Within HSE06, monoclinic Li₂NaN₉ (C2/m) (remark: doubtful: it includes the strain energy of another functional's geometry) is found to have an excess enthalpy over a mechanical mixture of C2/m LiN₃ and C2/m NaN₃ of 8.105 meV per atom. Within HSE06, orthorhombic BaO₂ (barium peroxide) (Cmcm) (remark: doubtful: it relaxed to a cell whose proportions differ from the given one's by over 8%) is found to have a calculated electronic band gap of 4.12 eV. Within HISS, orthorhombic MgZr₃ (Pmmm) is found to have a mean atomic volume of 23.4 Å3/atom. Within rVV10, monoclinic Zn₂MgCl₆ (C2/m) is found to have a formation enthalpy of -1.53 eV/atom.